Ru3Ge7 in Im-3m, no. 229
functional: GGA-PBEsol
electronic DOS in a window of about ±0.4 eV centered on the Fermi energy: 0.467 states/eV per atom

scheelite-type YVO4 in I41/a, La substituting for Y, 1 in 4
functional: HSE
computed largest gap near E_F: 4.383 eV
computed energy gap between occupied and unoccupied states: 4.383 eV
expt.: undoped YVO4 (I41/amd): band gap = 3.7 eV (host lattice of activated phosphor)

Hf4TiZn5 (110) surface in P4/mmm, no. 123, 4.6 Å slab
functional: GGA-PBEsol
E_vac − E_F: 4.3 eV

Mg3HfAu4 in P4/mmm, no. 123, lithium-on-magnesium substitution (LiMg) (site 1 of 2), on 1 of 12 sublattice sites
functional: MACE-MPA-0 (machine-learned potential)
substitution energy E_sub: 0.1 eV

Hf2Au8Zn in Immm, (001) surface, 19.0 Å film
functional: mBEEF
remark: doubtful: it includes the strain energy of another functional's geometry
surface energy: 1.4 J/m^2

SrNiCuSi in P-6m2, no. 187
functional: GAM
remark: doubtful: it includes the strain energy of another functional's geometry
heat of formation: -0.2 eV per atom

CaMgP2Te6 in R3, no. 146
functional: MACE-MPA-0+D3(BJ) (machine-learned potential)
bulk modulus B_0: 24 GPa

Ba2ScBiO6 in R-3, N substituting for O, 1 in 18
functional: SevenNet-l3i5+D3(BJ) (machine-learned potential)
substitution energy E_sub: 4.7 eV

FeAl6Si2 (10-10) surface in P-62m, no. 189, 17.3 Å slab
functional: GGA-PBEsol
electronic DOS in a window of about ±0.2 eV centered on the Fermi energy: 0.307 states/eV per atom

GdBiO4 in P2_1/c, no. 14
functional: r²SCAN
remark: doubtful
directionally averaged hole effective mass (harmonic mean): 3.925 m_e

ZrMoO4 in Cmmm, no. 65, neutral zirconium vacancy (VZr), 24 atoms per supercell
functional: DFT-LDA
electronic DOS in a window of about ±0.4 eV centered on the Fermi energy: 0.351 states/eV per atom
spin polarization P close to the Fermi level: 12.42 %
cell spin magnetic moment: 3.156 μ_B
largest single-site spin moment (m_max): 0.769 μ_B

HfTi2CrC4 in C2/m, (010) surface, 7.7 Å film
functional: r²SCAN
E_vac − E_F: 4.0 eV

SnSi4C2Ge3 (100) surface in Imm2, no. 44, 7.0 Å slab
functional: GAM
valence band maximum below the vacuum level: 4.6 eV

HfZrSe2Te2 in P-3m1, no. 164, neutral hafnium antisite on the zirconium site (HfZr), 48-atom host supercell, chemical potentials taken from the elemental phases
functional: r2SCAN+rVV10
remark: doubtful: it includes the strain energy of another functional's geometry
ΔE_f: 0.2 eV

RuPd2NiGe2 in P4_2/nmc, no. 137
functional: GGA-PBEsol
heat of formation: -0.3 eV per atom

In3GaTeSe2S in Pm, no. 6
functional: rev-vdW-DF2
directionally averaged hole effective mass (harmonic mean): 0.133 m_e
Hill-averaged shear modulus G_H: 14.19 GPa
VRH Young's modulus: 35.80 GPa
maximum zone-centre phonon frequency ω_max of the modelled cell: 290.1 cm-1
E_mix (ref. In4TeSe2S and Ga4TeSe2S, both Pm): -0.321 meV per atom
isotropic Poisson ratio (VRH): 0.261